{"formula": "WMo₂CrN₄", "sg": "P6̄m2", "xc": "HSE06", "density of electronic states g(E) within roughly 0.4 eV on either side of the Fermi level [states/eV per atom]": 0.382}
{"formula": "Zr2CoNiSb2", "sg": "I-42d", "xc": "BEEF-vdW", "density of electronic states g(E) within roughly 0.4 eV on either side of the Fermi level [states/eV per atom]": 0.490}